DFT results

With PBE+D3, we obtain for NaLiAg₆I₈ (F4̄3m, No. 216) (remark: doubtful: it includes the strain energy of another functional's geometry) a LiAg₃I₄–NaAg₃I₄ mixing energy (P4̄3m endmembers as reference) of 3.815 meV/atom.